Calculated properties

Formula, Theory, Remark, Work of separation [J/m²]
orthorhombic PtSi (100) grown on zinc-blende ZnTe (110), r2SCAN+rVV10, this method failed a lab check: work of separation, 1.17
P213 CoSi(110) on F-43m InP(110), r2SCAN+rVV10, this method failed a lab check: work of separation, 1.49
Fm-3m NbN(100) on P42/nmc Zn3P2(001), r2SCAN+rVV10, this method failed a lab check: work of separation, 0.88
hexagonal V2AlC (0001) grown on hexagonal TlInS2 (0001), r2SCAN+rVV10, this method failed a lab check: work of separation, 0.90